yttrium aluminum nitride (YAl<sub>3</sub>N<sub>4</sub>) (space group Cm), substitutional Re impurity at the Al site (Re<sub>Al</sub>), alloy with ordered site occupancy, 2a crystallographic site with 4 adjacent nitrogen atoms, 1.96 Å away on average by DD-RSH-CAM -> Re–N nearest-neighbour bond length for charge 0 1.92 Å, off-centre displacement of the Re atom at charge 0 0.54 Å, Re–N nearest-neighbour bond length for charge -1 1.91 Å, off-centre displacement of the Re atom at charge -1 0.62 Å, Re–N nearest-neighbour bond length for charge -2 2.02 Å, off-centre displacement of the Re atom at charge -2 0.69 Å